## the aqueous cleavage of the Al-P bond of Al(OH)2(H2O)-PH2 (a cluster model of AlP) by HCl, 3 further explicit waters, etchant at 1 mol/L, its parts already together, a path on which the metal first binds the new group
ωB97M-V/SMD//B3LYP-D4 results
remark: this method missed its lab check; the metal has fewer neighbors than in many solids, so may react far more easily than its film; the metal may hold too few waters; ωB97M-V's barriers on metals are below measured ones
contribution of the gas-phase electronic energy to Δ‡G at T = 25 °C: 41.9 kJ/mol
continuum solvation contribution to the Gibbs energy of activation at 25 °C: 1.2 kJ/mol
ΔZPE‡ at 25 °C: -6.7 kJ/mol
thermal enthalpy correction to ΔG‡ (excluding ZPE) at 25 °C: -4.7 kJ/mol
entropic contribution (−TΔS‡) to the Gibbs free energy of activation at 25 °C: 13.0 kJ/mol

## Si–Si bond cleavage in the silicon cluster model SiH3-SiH3 by HF in water, 2 additional explicit water molecules, 1 M etchant, associative mechanism
ωB97M-V/SMD//B3LYP-D4 results
remark: this method missed its lab check
contribution of the gas-phase electronic energy to Δ‡G at T = 25 °C: 149.8 kJ/mol
continuum solvation contribution to the Gibbs energy of activation at 25 °C: -78.4 kJ/mol
ΔZPE‡ at 25 °C: 2.0 kJ/mol
thermal enthalpy correction to ΔG‡ (excluding ZPE) at 25 °C: 0.5 kJ/mol
entropic contribution (−TΔS‡) to the Gibbs free energy of activation at 25 °C: 40.6 kJ/mol

## aqueous cleavage of the Si-O bond of Si(CH3)2-O in the ring Si(CH3)2O(SiH2O) (a cluster model of a low-k organosilicate) by H3PO4, 3 additional explicit water molecules, 1 M etchant, associative mechanism
ωB97M-V/SMD//B3LYP-D4 results
remark: this method missed its lab check
contribution of the gas-phase electronic energy to Δ‡G at T = 25 °C: -80.1 kJ/mol
continuum solvation contribution to the Gibbs energy of activation at 25 °C: 70.1 kJ/mol
ΔZPE‡ at 25 °C: 6.5 kJ/mol
thermal enthalpy correction to ΔG‡ (excluding ZPE) at 25 °C: -1.2 kJ/mol
entropic contribution (−TΔS‡) to the Gibbs free energy of activation at 25 °C: 58.0 kJ/mol

## bond-breaking attack by two HF on the Si–O bond of the low-k SiOCH model cluster Si(CH3)2(OH)–OSiH3 in water, 1 M pre-complexed etchant, +3 explicit H2O, associative route
ωB97M-V/SMD//B3LYP-D4 results
remark: this method missed its lab check
contribution of the gas-phase electronic energy to Δ‡G at T = 25 °C: -1.8 kJ/mol
continuum solvation contribution to the Gibbs energy of activation at 25 °C: 9.0 kJ/mol
ΔZPE‡ at 25 °C: 8.6 kJ/mol
thermal enthalpy correction to ΔG‡ (excluding ZPE) at 25 °C: -1.4 kJ/mol
entropic contribution (−TΔS‡) to the Gibbs free energy of activation at 25 °C: 59.2 kJ/mol

## aqueous cleavage of the Si-Si bond of Si(OH)-Si at a corner of a ten-atom cage cut from silicon and capped with H, as on a (111) face (a cluster model of silicon) by F⁻ with NH4⁺, 1 M pre-complexed etchant, +3 explicit H2O, associative route
ωB97M-V/SMD//B3LYP-D4 results
remark: this method missed its lab check
contribution of the gas-phase electronic energy to Δ‡G at T = 25 °C: -22.2 kJ/mol
continuum solvation contribution to the Gibbs energy of activation at 25 °C: 38.9 kJ/mol
ΔZPE‡ at 25 °C: -5.2 kJ/mol
thermal enthalpy correction to ΔG‡ (excluding ZPE) at 25 °C: 0.1 kJ/mol
entropic contribution (−TΔS‡) to the Gibbs free energy of activation at 25 °C: 56.6 kJ/mol

## the aqueous cleavage of the Si-C bond of Si(OH)3-C6H5 (a cluster model of a low-k film, as made or after a plasma) by OH⁻, 3 further explicit waters, etchant at 1 mol/L, associative path
ωB97M-V/SMD//B3LYP-D4 results
remark: this method missed its lab check; B3LYP-D4 and ωB97M-V disagree, so the saddle may be misplaced
contribution of the gas-phase electronic energy to Δ‡G at T = 25 °C: 67.4 kJ/mol
continuum solvation contribution to the Gibbs energy of activation at 25 °C: 37.0 kJ/mol
ΔZPE‡ at 25 °C: 3.1 kJ/mol
thermal enthalpy correction to ΔG‡ (excluding ZPE) at 25 °C: -6.0 kJ/mol
entropic contribution (−TΔS‡) to the Gibbs free energy of activation at 25 °C: 14.0 kJ/mol

## aqueous cleavage of the Si-P bond of SiH2(OH)-PH2 (a cluster model of phosphorus-doped silicon) by OH⁻ with N(CH3)4⁺, 1 M pre-complexed etchant, +3 explicit H2O, associative route
ωB97M-V/SMD//B3LYP-D4 results
remark: this method missed its lab check
contribution of the gas-phase electronic energy to Δ‡G at T = 25 °C: 36.1 kJ/mol
continuum solvation contribution to the Gibbs energy of activation at 25 °C: 9.7 kJ/mol
ΔZPE‡ at 25 °C: 0.4 kJ/mol
thermal enthalpy correction to ΔG‡ (excluding ZPE) at 25 °C: -4.8 kJ/mol
entropic contribution (−TΔS‡) to the Gibbs free energy of activation at 25 °C: 11.9 kJ/mol

## the aqueous cleavage of the Ge-N bond of Ge(OH)3-NHGeH3 (a cluster model of germanium oxynitride) by H2O2 (keeping its O-O bond), 3 further explicit waters, etchant at 1 mol/L, associative path
ωB97M-V/SMD//B3LYP-D4 results
remark: this method missed its lab check
contribution of the gas-phase electronic energy to Δ‡G at T = 25 °C: 69.5 kJ/mol
continuum solvation contribution to the Gibbs energy of activation at 25 °C: -7.1 kJ/mol
ΔZPE‡ at 25 °C: -15.8 kJ/mol
thermal enthalpy correction to ΔG‡ (excluding ZPE) at 25 °C: -4.3 kJ/mol
entropic contribution (−TΔS‡) to the Gibbs free energy of activation at 25 °C: 11.0 kJ/mol